LiAlS2 [I-42d]
functional: GGA-PBEsol
mean electronic relative permittivity: 4.400
long-wavelength refractive index (mean over directions): 2.098
birefringence (extraordinary less ordinary index): 0.039

ordered Ba₀.₅Sr₀.₅TaNO₂ [I4mm, tetragonal]
functional: r2SCAN+D3(BJ)-ATM
mean electronic relative permittivity: 5.367
long-wavelength refractive index (mean over directions): 2.317

TlKGeCl₅Br [Imm2, orthorhombic]
functional: r²SCAN
mean electronic relative permittivity: 3.392
long-wavelength refractive index (mean over directions): 1.842

SnCdSiO₅ [C2/c, monoclinic], uniaxial [001] strain of -1.6%
functional: GGA-PBEsol
mean electronic relative permittivity: 3.852
long-wavelength refractive index (mean over directions): 1.963

scheelite NbLuO₄
functional: GGA-PBEsol
mean electronic relative permittivity: 5.043
long-wavelength refractive index (mean over directions): 2.246
birefringence (extraordinary less ordinary index): -0.079

SnGaIO₆ [P312, trigonal]
functional: GGA-PBEsol
remark: doubtful
mean electronic relative permittivity: 6.458
long-wavelength refractive index (mean over directions): 2.541

Au₂BeI₃Br [Cm, monoclinic]
functional: r²SCAN
remark: doubtful: this method may have relaxed the cell to another structure than the given one
mean electronic relative permittivity: 4.736

K2ThCl4IBr [Cm]
functional: GGA-PBEsol
mean electronic relative permittivity: 2.956
long-wavelength refractive index (mean over directions): 1.719

SrO [P63mc]
functional: LDA
mean electronic relative permittivity: 3.419
long-wavelength refractive index (mean over directions): 1.849
birefringence (extraordinary less ordinary index): 0.018
expt.: SrO (Fm-3m): refractive index 1.87 (at 589.3 nm, 293 K); SrO (NaCl type, Fm-3m): electronic permittivity 3.31

Rb2CdI3Cl [Immm], on the lattice of Rb2MgI3Cl
functional: EV93
mean electronic relative permittivity: 3.402
long-wavelength refractive index (mean over directions): 1.845

SbAsN₂O₂ [P1, triclinic]
functional: GGA-PBEsol
mean electronic relative permittivity: 4.284
long-wavelength refractive index (mean over directions): 2.070

Pb₃BaSe₄ [Cmmm, orthorhombic]
functional: GGA-PBEsol
remark: doubtful
mean electronic relative permittivity: 14.36
long-wavelength refractive index (mean over directions): 3.789

AlAgO₂ [Pna2₁, orthorhombic], shear strain of +3.6% between the [001] and [010] directions
functional: r2SCAN+D4
mean electronic relative permittivity: 3.862
long-wavelength refractive index (mean over directions): 1.965

Mg2Zn3CdSe4Te2 [P1]
functional: GGA-PBEsol
mean electronic relative permittivity: 6.904
long-wavelength refractive index (mean over directions): 2.627

SnCaSr₂Se₄ [P2/m, monoclinic]
functional: r²SCAN
mean electronic relative permittivity: 6.412
long-wavelength refractive index (mean over directions): 2.532

CdSrSbH [P3m1, trigonal]
functional: GGA-PBEsol
remark: doubtful
mean electronic relative permittivity: 11.80
long-wavelength refractive index (mean over directions): 3.435

InCuGeS₄ [I4̄, tetragonal]
functional: GGA-PBEsol
remark: doubtful
mean electronic relative permittivity: 7.889
long-wavelength refractive index (mean over directions): 2.809

ordered PtAs₀.₅P₁.₅ [P2₁, monoclinic]
functional: GGA-PBEsol
mean electronic relative permittivity: 20.06
long-wavelength refractive index (mean over directions): 4.479

MgBaS₂O₈ [R3̄, rhombohedral], (101̄0) in-plane biaxial strain of +2.4%
functional: r2SCAN+D3(BJ)-ATM
mean electronic relative permittivity: 2.592
long-wavelength refractive index (mean over directions): 1.610

La₄Se₃O₄ [Amm2, orthorhombic]
functional: r²SCAN
remark: doubtful: the k-mesh, or the interpolation on it, may be too coarse
mean electronic relative permittivity: 7.615

ordered K₀.₅Rb₀.₅GaTe₂ [I422, tetragonal]
functional: GGA-PBEsol
remark: doubtful
mean electronic relative permittivity: 7.825
long-wavelength refractive index (mean over directions): 2.797

LiYSSe [Cmm2, orthorhombic]
functional: GGA-PBEsol
mean electronic relative permittivity: 6.690
long-wavelength refractive index (mean over directions): 2.587

ordered Mg₀.₂Cd₀.₈Te [R3m, rhombohedral]
functional: GGA-PBEsol
remark: doubtful
mean electronic relative permittivity: 8.139
long-wavelength refractive index (mean over directions): 2.853

HfMg₂Ge₃O₁₀ [Cm, monoclinic]
functional: r²SCAN
mean electronic relative permittivity: 3.571
long-wavelength refractive index (mean over directions): 1.890